Simulation summary

r2SCAN run on beta-molybdenum(VI) oxide (P2₁/c, #14) finished: hole mass (along b) = 2.4 m_e, hole mass (along a) = 2.4 m_e, hole mass (normal to the ab plane) = 3.7 m_e
r2SCAN run on monoclinic strontium titanium fluoride (SrTi₂F₁₀) (C2/c, #15) finished: mean Bader charge (Sr) = 1.79 e, mean Bader charge (Ti) = 2.54 e, mean Bader charge (F) = -0.69 e